compound	space group	functional	relative energy E$_{rel}$ (reference: R-3m ordering) [meV/atom]
MgZnO$_2$	No. 123	rigid-ion Morse (force field)	2.314